## hexagonal Mg3AuAl3Ge2 (#189)
r2SCAN results
electron occupation of the 4p subshell per germanium atom: 3.8
normalized first moment of the occupied Ge 4p projected density of states about EF: -3.43 eV

## hexagonal Ti4CuSnC2 (#187)
r2SCAN results
density of states at the Fermi level: 0.57 per eV per atom

## Fe3Pd4Cu (P4/mmm)
r2SCAN results
density of states at the Fermi level: 0.59 per eV per atom

## trigonal SrInIrO6 (#163)
r2SCAN results
Drude plasma frequency: 1.24 eV
rms electron group velocity at EF: 1.32 ×10⁵ m/s
bulk resistivity × electron mean free path: 46.3 ×10⁻¹⁶ Ω m²
ωp,min: 0.82 eV
ωp,max: 1.40 eV
ρλ along the most favorable axis: 37.9 ×10⁻¹⁶ Ω m²

## monoclinic SrMgZn11 (#12)
r2SCAN results
Drude plasma frequency: 5.56 eV
rms electron group velocity at EF: 8.78 ×10⁵ m/s
bulk resistivity × electron mean free path: 15.1 ×10⁻¹⁶ Ω m²
ωp,min: 4.83 eV
ωp,max: 6.73 eV
ρλ along the most favorable axis: 11.4 ×10⁻¹⁶ Ω m²

## orthorhombic Ba2ZnSbTe5 (#36)
r²SCAN+rVV10 results
electric field gradient Vzz at Zn: 11.5 ×10²¹ V/m²
electric field gradient asymmetry η at the zinc nucleus: 0.12
abs(CQ) for Zn: 34.0 MHz
highest pure quadrupole resonance frequency of zinc: 10.2 MHz
electric field gradient Vzz at Sb: -4.37 ×10²¹ V/m²
electric field gradient asymmetry η at the antimony nucleus: 0.09

## orthorhombic SrCaAuZn (#38)
r2SCAN results
ρλ along the worst axis: 29.7 ×10⁻¹⁶ Ω m²

## HgSnBrCl (Pm)
r²SCAN+rVV10 results
CBM effective mass: 0.47 m0